crystal, space group, functional, result
Er2O2S, "P-3m1, no. 164", DFT (r2SCAN), electronic permittivity behind the polarons 4.74; static permittivity behind the polarons 12.8
Hg3Cd5As4Br4, "P2/m, no. 10", perturbation theory for the dielectric response (r2SCAN), electronic permittivity behind the polarons 6.94